Computed values

Within HISS, a (010) slab of AlNi$_{2}$P in #14 (13.6 Å film) is found to have a calculated band gap of 0.00 eV.
A (100) slab of Cu$_{8}$Ir in #139 (7.6 Å film) was studied in hybrid DFT (HSE06), where its calculated band gap equals 0.00 eV.
The (110) surface of YbPb in P4/mmm (12.5 Å film) was studied in r²SCAN+SOC (remark: doubtful), where its density of states within about 0.2 eV of the Fermi level equals 4.878 states/eV per atom.
Within hybrid DFT (HSE06), a Zn-for-Cu substitution (7-fold site) in Cu$_{3}$P$_{2}$Y in #164 (8.33% Zn) (remark: doubtful: the cells may differ in a second way, such as a distortion that only some of them made, so their differences needn't come from the stated change) is found to have a density of states within about 0.4 eV of the Fermi level of 0.163 states/eV per atom.
O substituting for N (site 1 of 6) in Hf3Zr4CN6 in P1 (1 in 12) was studied in hybrid DFT (HSE06), where its density of states within about 0.4 eV of the Fermi level equals 0.246 states/eV per atom.
Pd3PtSi8 in C2/m was studied in DFT (r2SCAN), where its volume equals 15.9 Å³ per atom.
Within hybrid DFT (HSE06), ILi$_{2}$O$_{6}$Y in #148 is found to have a mean electron effective mass of 0.93 electron masses.
Within hybrid DFT (HSE06), a (101) slab of AgPt$_{4}$Zn$_{5}$ in #123 (8.4 Å film) is found to have a work function of 4.33 eV.